Simulation summary

DFT (PBE) predicts that rhombohedral InAlPSb [R3m, rhombohedral] has a DOS within ~0.2 eV of EF of 0.075 states/eV per atom. r2SCAN meta-GGA gives the neutral point defect In(i) in InN (In-rich environment, 36 atoms per supercell) a ΔEf of 6.27 eV. EAM (force field) predicts that tetragonal Co2PtAl [I4/mmm, tetragonal] has an elastic stiffness constant C44 of 78.53 GPa, a polycrystalline Poisson's ratio ν (Hill average) of 0.362, an aggregate compressional wave velocity VP of 4.769 km/s, a polycrystalline shear wave velocity of 2.216 km/s and a Debye characteristic temperature from elastic data of 315.5 K. r2SCAN+D3(BJ) predicts that rhombohedral GaP [R-3m, rhombohedral] has a theoretical widest band gap in the vicinity of the Fermi level of 1.044 eV and a theoretical energy gap between occupied and unoccupied states of 1.044 eV. As measured, GaP (phase not stated) has a band gap of 2.26 eV (near room temperature). RPBE predicts that tetragonal SrPbTi2O6 [I-42m, tetragonal] (remark: doubtful) has a conduction-band effective mass of 0.64 m₀. r2SCAN+D3(BJ)-ATM gives the (110) facet of carobbiite (KF) (slab thickness = 9.4 Å) a surface energy of 0.55 J m-2. DFT (PBE) predicts that rhombohedral PdPtF6 (11-20) [R-3, rhombohedral] (slab thickness = 13.2 Å) has a nearest-neighbor distance averaged over all atoms of 1.962 Å, a slab thickness between the outermost nuclei of 13.00 Å and a smallest interatomic separation of 1.868 Å. PET-OMat-S (machine-learned potential) gives a neutral Co vacancy in MnCo2Ge [Fm-3m] (32-atom cell, from the pure elements) a ΔEf of 0.80 eV. HSE06@PBE gives rhombohedral GeTe (11-20) (slab thickness = 12.5 Å) a theoretical smallest direct gap of 1.049 eV. DFT (PBEsol) gives monoclinic MoIrO4 [P2_1/c, monoclinic] a net spin moment of 0.16 μ_B/atom. r2SCAN meta-GGA gives a neutral Al-on-Co antisite in RuCoAl2 [P4/mmm] (32-atom cell, from the pure elements) a ΔEf of 0.82 eV. r2SCAN meta-GGA predicts that the (110) surface of TiVGe4 [F222] (6.4 Å film) has a work function φ of 4.49 eV.